We ran PBEsol on orthorhombic CdHgZnS3 [Pmm2] and found that its hole effective mass (harmonic mean over directions) is 0.215 m_0, its Hill-averaged shear modulus GH is 21.26 GPa, its modulus of elasticity (Hill average) is 57.61 GPa, its νH is 0.355 and its polycrystalline longitudinal sound velocity is 4.057 km/s. When trigonal BeZn5O6 [P31m] is calculated with r2SCAN, the hole effective mass (harmonic mean over directions) is 0.807 m_0, the highest phonon frequency at q = 0 for the cell used in the calculation is 706.1 cm⁻¹ and the E_mix (ref. BeO and ZnO, both P63mc) is 26.42 meV per atom. When Ca4AsSe2Cl [I4/mmm] is calculated with r2SCAN (remark: doubtful), the hole effective mass (harmonic mean over directions) is 0.613 m_0. When monoclinic CsBeCl3 [C2/m] is calculated with r2SCAN (remark: doubtful), the hole effective mass (harmonic mean over directions) is 4.468 m_0. When monoclinic PbSiS2Se2 [C2] is calculated with r2SCAN, the hole effective mass (harmonic mean over directions) is 0.597 m_0, the Hill-averaged shear modulus GH is 9.94 GPa, the modulus of elasticity (Hill average) is 24.85 GPa, the νH is 0.251 and the polycrystalline longitudinal sound velocity is 2.596 km/s. When HgZn3Se3Te [P3m1] is calculated with HSE06 (remark: doubtful: the gap is so narrow that the bands may be inverted), the hole effective mass (harmonic mean over directions) is 0.191 m_0. When cubic SrTiF6 [Fm-3m] is calculated with PBEsol (remark: doubtful), the hole effective mass (harmonic mean over directions) is 6.196 m_0. We ran LDA on cubic LaRhTe [F-43m] and found that its hole effective mass (harmonic mean over directions) is 0.211 m_0, its Hill-averaged shear modulus GH is 36.22 GPa, its modulus of elasticity (Hill average) is 97.46 GPa, its C11 is 185.7 GPa and its C12 is 64.73 GPa. We ran optB88-vdW on Cs2NaLiZn2Se4 [C222] and found that its hole effective mass (harmonic mean over directions) is 0.596 m_0. We ran r2SCAN on orthorhombic Na3NbS2Se2 [Fmm2] and found that its hole effective mass (harmonic mean over directions) is 0.773 m_0. We ran BEEF-vdW on Cd2Pb2SeTe3 [P3m1] and found that its hole effective mass (harmonic mean over directions) is 1.008 m_0. We ran r2SCAN on monoclinic HgN2 [C2/m] and found that its hole effective mass (harmonic mean over directions) is 0.504 m_0. When rhombohedral ordered Cd0.8Hg0.2S [R3m] is calculated with r2SCAN, the hole effective mass (harmonic mean over directions) is 0.316 m_0. When cubic K2PtF6 [Fm-3m] is calculated with TASK (remark: doubtful), the hole effective mass (harmonic mean over directions) is 4.532 m_0. We ran PBEsol+D3 on NaLi5O6 [Cm] and found that its hole effective mass (harmonic mean over directions) is 2.761 m_0 and its E_mix (ref. LiO and NaO, both C2/m) is 13.16 meV per atom. We ran r2SCAN on monoclinic ordered Cs0.5K1.5AuBi [Pm] (remark: doubtful) and found that its hole effective mass (harmonic mean over directions) is 1.945 m_0. When monoclinic ordered Cs1.5Rb0.5AuP [Pm] is calculated with r2SCAN, the hole effective mass (harmonic mean over directions) is 1.015 m_0. We ran r2SCAN on Ti4Pt4Pb3Si [Amm2] and found that its hole effective mass (harmonic mean over directions) is 0.659 m_0. We ran MS1 on trigonal CsLiCdS2 [P3m1] and found that its hole effective mass (harmonic mean over directions) is 0.814 m_0. When Rb4BeP2 [R-3m] is calculated with PBEsol, the hole effective mass (harmonic mean over directions) is 1.695 m_0, the Hill-averaged shear modulus GH is 7.82 GPa, the modulus of elasticity (Hill average) is 20.33 GPa, the C11 is 29.76 GPa, the C12 is 11.74 GPa and the C13 is 7.07 GPa. We ran LDA on LaTeF [P4/nmm] and found that its hole effective mass (harmonic mean over directions) is 0.369 m_0, its Hill-averaged shear modulus GH is 41.55 GPa, its modulus of elasticity (Hill average) is 106.8 GPa, its C11 is 129.7 GPa and its C12 is 59.80 GPa. When monoclinic Rb4AuICl2 [P2/m] is calculated with rev-vdW-DF2, the hole effective mass (harmonic mean over directions) is 1.906 m_0. We ran LDA (VWN) on tetragonal Ti2Rh2BiAs [P-4m2] and found that its hole effective mass (harmonic mean over directions) is 0.591 m_0. We ran mTASK on rhombohedral ordered Sn0.1Ge0.3Si0.6 [R3m] and found that its hole effective mass (harmonic mean over directions) is 0.197 m_0.